Calculated properties

Crystal, Symmetry, Theory, Remark, Enthalpy of mixing ΔH_mix from the P-62m end members ScTiPt and YTiPt [meV atom⁻¹]
YSc2Ti3Pt3, Amm2, mBEEF, doubtful: it includes the strain energy of another functional's geometry, 5.416